[hybrid DFT (HSE06)] Li2AgMnCl6 [P1, no. 1], neutral Mn-on-Li antisite (Mn_{Li}) (site 2 of 2), 30-atom cell: calculated widest gap near the Fermi level = 2.745 eV, calculated gap between filled and empty levels = 0.484 eV, net spin moment of the cell = 18 μB, largest spin moment on one atom = 4.571 μB
[DD-RSH-CAM] C2NH8Br [P21/m, no. 11], Br-site Se (Se_{Br}), 1 in 4 (remark: doubtful): calculated widest gap near the Fermi level = 3.852 eV